Computed values

## amorphous InGaZnO4 of low density (5.53 g/cm³), O atom (bonded to 1 In, 1 Ga and 1 Zn; to 1 In, 1 Ga and 2 Zn without the defect; 2.74 Å from the defect) at an O vacancy holding one H (charge +1; as H on metal; the missing O was bonded to 3 In and 1 Zn; nearest metals In at 1.8 Å, In at 2.5 Å, In at 2.8 Å, In at 2.9 Å and Zn at 3.0 Å)
DFT (r2SCAN) results
remark: not checked against measurements; a learned potential made the glass; without the cell's charged background, about 0.2 eV higher per unit of positive charge; with the core hole its sign may differ
initial-state O 1s core-level shift (CLS) from the mean O binding energy in the defect-free film: -0.26 eV
initial-state O 1s core-level shift (CLS) from the same atom's binding energy in the pristine structure: -0.18 eV

## the gas-phase dissociation BiCl → Bi + Cl
CCSD(T)//ωB97X-D3(BJ) results
remark: not checked against measurements
bond dissociation energy (BDE) at 0 K: 2.93 eV

## carbon-doped oxide (SiCOH) with two CH3 for every three Si (amorphous Si₂₇C₁₈O₄₅H₅₄ model), one CH4 molecule, bottleneck of one cell, d(center–nearest atom) = 1.77 Å in the unperturbed host, guest–host d_min = 2.15 Å for H···H
PBE0-D3(BJ) on r2SCAN+rVV10 geometries results
remark: not checked against measurements; the glass is a bond-switching model; the gas only turns or shifts at the saddle; one of the path's saddles is unconfirmed, so the barrier may be too low; a lower path may be missing; the top is approximate, as no saddle converged
permeation activation energy EP (maximum along the most favorable pathway through the glass, measured from the free gas): 0.15 eV
migration barrier from the lowest-energy site to the highest saddle point on the most favorable path through the glass: 0.39 eV

## AlH(CH₃)F adsorbed on Al-terminated γ-TiAl(110)
rev-vdW-DF2 results
length of the Al–F bond in the adsorbed state: 1.88 Å
length of the Al–H bond in the adsorbed state: 1.86 Å

## amorphous In-Ga-Zn oxide (In:Ga:Zn = 1:3:6), O atom (bonded to 1 Ga and 2 Zn at 1.81 to 1.93 Å), defect-free, quenched sample 1
DFT (r2SCAN) results
remark: such values missed their lab check; a learned potential made the glass
C_Q(¹⁷O): 5.11 MHz
electric field gradient asymmetry parameter: 0.42

## clean anatase TiO₂(101), etch step CCl4(g) → CCl3 (near the surface, with no covalent bond to it) + Cl (on 1 Ti), where the CCl3 is held as a cation (CCl4 breaking its C-Cl bond), 1.16 nm^2 surface supercell
r2SCAN+rVV10 results
remark: the saddle may be that of another motion
chlorine-carbon distance in the transition-state geometry, for the bond that breaks: 3.34 Å
lower-bound estimate of the imaginary harmonic frequency at the transition state: 36 cm^-1

## Σ55 (9-52)[11-2] symmetric tilt grain boundary in fcc Cu
DFT (PBEsol) results
remark: not checked against measurements; may depend on the cell's size
separation work: 3.11 J/m2

## 2H-WS2 (P63/mmc) with Ta on 3.12% of the W sites (5.7×10²⁰ cm⁻³), bulk layered crystal, periodic array of neutral dopants, at the undoped r2SCAN+rVV10 lattice, no spin-orbit coupling
HSE06 on r2SCAN+rVV10 geometries results
remark: not checked against measurements
hole Fermi energy Ev − EF of the undoped host at equal hole density in the rigid-band approximation: 0.382 eV
DOS at the Fermi level in the rigid-band approximation (undoped host, same hole density): 2.5e+21 per eV per cm³

## Ru(PF₃)₅* → Ru(PF₃)₄* + PF₃* on Ru(0001) precovered with 7.5 O atoms/nm², cell cross-section 1.59 nm^2
RPBE//rev-vdW-DF2 results
transition-state level on the energy profile, with the gas-phase reactant as zero: 2.46 eV

## reaction Mo(PhEt)2(g) + 1/4 (CH3)3CNH2(g) → Mo(s) + 11/2 CH3CCH(g) + 1/4 CH3CN(g), PhEt: ethylbenzene
ωB97M-V with measured sublimation enthalpies results
remark: this method missed its lab check
298 K reaction enthalpy: 8.78 eV

## gas-phase dissociation GeHEt → GeEt + H
CCSD(T)//ωB97X-D3(BJ) results
remark: not checked against measurements
bond dissociation energy (BDE) at 0 K: 2.93 eV

## N dangling bond (backed by two Si) near the interface of Si₃N₄ on the polar faces of Al₀.₂₅Ga₀.₇₅N, 3.3 Å into the amorphous Si3N4 from interface 2, the N face, (000-1), of Al0.25Ga0.75N against Si3N4, total charge 0, reaction: N• + H2 → N-H + H
r2SCAN+rVV10 + transition-state theory with a kT/h prefactor results
remark: one path at one site in one model; the released atom ends up bonded, not free; more than one step, with one saddle converged; not checked against measurements
log10 of the ZPE-corrected reverse rate constant in s⁻¹ at 125 °C: -5.5
log10 of the ZPE-corrected reverse rate constant in s⁻¹ at 400 °C: 2.2

## β-silicon nitride (space group #176), Au substituting for Si, charge +1, spin 1, about C1 symmetry, nucleus: N with 2 Si at 1.76 to 1.77 Å and 1 Au at 1.94 Å, with the most spin
r2SCAN on HSE06 geometries results
remark: the sign means little, as η is near 1
CQ(¹⁴N): -1.65 MHz

## gas-phase dissociation SnMe2(OH)2 → SnMe2(OH) + OH
PBE0-D3(BJ)//ωB97X-D3(BJ) results
remark: not checked against measurements
bond dissociation energy (BDE) at 0 K: 3.90 eV

## Zr(NEtMe)4 adsorbed on bare Ir(111), coverage 0.63 per nm², intact
r2SCAN+rVV10 results
surface deformation energy: 0.38 eV
deformation energy of the adsorbate: 3.16 eV
interaction energy between the deformed adsorbate and the deformed surface: -7.50 eV
non-local van der Waals contribution to the adsorption energy: -1.69 eV

## the aqueous conversion of [Hf(C2F3O2)(OH)3(H2O)2] (distorted octahedral, singlet, ligand bound by 1 carboxyl O) to [Hf(C2F3O2)(OH)3(H2O)3] (capped octahedral, singlet, ligand bound by 1 carboxyl O), balanced by liquid water; ligand, in any protonation state: trifluoroacetate
LC-ωPBE-D3(BJ)/SMD//B3LYP-D4 with no outer waters results
remark: not checked against measurements
ΔG° at 25 °C: 30.0 kJ/mol

## Pt_3 cluster on the clean α-Al₂O₃(0001) surface, most favorable lying-down configuration
r2SCAN+rVV10 results
remark: the flat form isn't level
minimum Pt-Pt interatomic distance in the cluster: 2.43 Å
closest contact with a surface O atom: 2.10 Å
net Bader charge of the cluster: -0.47 e
net spin magnetization of the cluster by Hirshfeld partitioning: 1.7 μ_B
cluster/support interaction energy with the isolated cluster kept at its adsorbed geometry (positive for attraction): 4.48 eV

## SiH2(NHtBu)2 adsorbed on bare InP(110), coverage 0.68 × 10¹⁴ cm⁻², molecular state
r2SCAN+rVV10 results
Bader charge on the adsorbate (net, positive for electron loss): 0.04 e
adsorption-induced vacuum level shift: -0.86 eV

## amorphous-phase HfOF₂, reaction Hf(CH3)2* + 2 F* → Hf vacancy + HfF2(CH3)2(g) at a top Hf atom (originally bonded to 6 F), 1.39 nm^2 surface supercell
rev-vdW-DF2//r2SCAN+rVV10 results
remark: not checked against measurements; one site of one small amorphous model
E_des of the etch product: 1.80 eV

## 5-layer stack of WS2 in AbA BcB AbA BcB CaC stacking, sites labeled bottom to top, uppercase for anions and lowercase for cations
DFT (LDA) results
remark: not checked against measurements
in-plane lattice constant held at the single-layer value: 3.131 Å
Δφ (electrostatic potential in vacuum, above minus below): -159.3 mV
vertical 2D polarization (up is positive): -1.410 pC/m

## single-layer NbOI₂ sheet with the NbOI₂-type lattice, at +2% strain along the metal-oxygen chain axis with the other axis held, uniform polarization reversal at fixed lattice
DFT (r2SCAN) results
remark: not checked against measurements
switching barrier: 98.44 meV per 8-atom cell

## amorphous multicomponent oxide with In, Ga and Zn cations in a mole ratio of 1:1:4, O atom (neighbours Ga at 1.86 Å (which has 4 O), Zn at 1.97 Å (4 O), In at 2.06 Å (5 O)), pristine structure from quench run 1
r2SCAN ΔSCF results
remark: not checked against measurements; a learned potential made the glass
O 1s XPS binding energy shift vs. the mean over O atoms in the defect-free film: 0.04 eV

## wurtzite Zn0.67Mg0.33O with Hf on 2.08% of the cation sites and compensating vacancies on 2.08% of the cation sites, stress-free, one quasi-random Zn30Mg16HfO48 cell, single domain
hybrid DFT (HSE06) results
remark: the same calculation in r2SCAN+rVV10 missed its lab check
piezoelectric charge coefficient (d33): 20.0 pm/V
piezoelectric charge coefficient (d31): -7.8 pm/V
piezoelectric charge coefficient (d15): -7.7 pm/V
effective piezoelectric coefficient d33,f of a clamped film along c: 10.35 pm/V

## substrate-free HfO₂ film 10 cation layers thick, cut parallel to the (111) plane of the monoclinic P21/c crystal, clean surface
r2SCAN+rVV10 results
remark: not checked against measurements; the k-mesh can miss a band edge
E_vac − E_CBM(bulk) averaged over both faces: 2.84 eV

## hydroxylated α-quartz SiO₂(0001) with 9.7 geminal silanols per nm², etch step (*O)SiF3 + HF(g) + H2O(g) → *OH + H2O(g) + SiF4(g) (HF breaking the last Si-O back bond, with H2O as the proton's relay; once the site has reacted with 1 HF), 1.44 nm^2 surface supercell
r2SCAN+rVV10 results
remark: this method missed its lab check on barriers; a higher saddle may lie on the way
E_act relative to an intermediate state: 1.10 eV
TS energy relative to separated reactants: -0.29 eV
backward barrier from an intermediate: 1.14 eV
overall barrier including desorption (largest rise from any state to a later one): 1.21 eV

## amorphous Ga-Zn-O with Ga:Zn = 1:5, O atom (bonded to 4 Zn; 3.51 Å from the defect) at an O vacancy holding one H (charge +1; as H on metal; the missing O was bonded to 4 Zn; nearest metals Zn at 1.7 Å, Zn at 2.1 Å, Zn at 2.8 Å, Zn at 3.2 Å and Zn at 3.6 Å)
LAK on r2SCAN geometries results
remark: such values missed their lab check; a learned potential made the glass; includes a lasting rearrangement of the glass
C_Q(¹⁷O): -2.71 MHz

## gaseous Si(tBu)(OMe)3
PBE0-D3(BJ) results
electric dipole moment: 1.63 D
energy of the highest occupied molecular orbital: -7.54 eV
computed E_LUMO − E_HOMO: 7.32 eV
zero-point vibrational energy: 657.7 kJ/mol
S⦵(298 K): 535 J/(mol K)
harmonic frequency of the strongest IR band: 1218 cm^-1

## m-zirconia, Cu substituting for Zr, defect charge +2, electron spin 3/2, point symmetry ~C1
hybrid DFT (HSE06) results
remark: a lower, rearranged state exists; the ground state is unsure
total spin-up minus spin-down population of the Cu atoms: 0.01 electrons
total spin-up minus spin-down population of the O atoms: 3.10 electrons
total spin-up minus spin-down population of the Zr atoms: -0.10 electrons

## the asymmetric 40.5° grain boundary (5 -14 3)/(-5 -13 6) (Σ23) in bcc Ta
PBEsol + SOC + Landauer transport results
remark: the same calculation in r2SCAN missed its lab check
specific resistance: 0.822 fΩ m²
mean reflection coefficient for electrons arriving from the (5 -14 3) grain: 59.6 %
mean reflection coefficient for electrons arriving from the (-5 -13 6) grain: 59.2 %
Landauer conductance per unit area: 0.7219 ×10¹⁵ S/m²

## Pt3I8 (space group P41212)
rev-vdW-DF2 results
shortest I-Pt interatomic distance: 2.625 Å

## H-covered Si(110) surface, loss peak (mostly the Ge-H stretch of GeH bonded to Ge and two Si) in the infrared difference spectrum (after less before, reacting groups only, field normal to the surface, 20 cm-1 line width) of the step H* + H* → H2(g) (at two bonded surface atoms (Ge-H and Ge-H)), supercell cross-section 1.3 nm²
r2SCAN+rVV10 results
remark: the product may have lower forms
ω_harm: 2069 cm^-1

## Sc-doped wurtzite GaN with Sc on 25% of cation sites, zero stress, single Ga₃₆Sc₁₂N₄₈ SQS, monodomain state
r2SCAN+rVV10 results
clamped-ion piezoelectric stress constant e33: -0.88 C/m2
internal-strain term of e33: 2.40 C/m2
elastic stiffness coefficient C33, clamped-ion contribution: 383 GPa